Compound & Case & Functional & Remark & TS I···H distance (bond cleavage) [Å] & Magnitude of the imaginary frequency at the transition state in the rigid-slab approximation [1/cm] & net Bader charge of the adsorbate at the transition state [e] & ZPE difference between transition state and initial state [eV] \\
\hline
HI(ads) → H(ads) + I(ads) over Ru(0001) at 2.9 nm⁻² PF3 precoverage & simulation cell of 1.02 nm² in the surface plane & rev-vdW-DF2 & the saddle is mainly another motion than the bond's breaking & 1.70 & 249 & 0.23 & -0.03 \\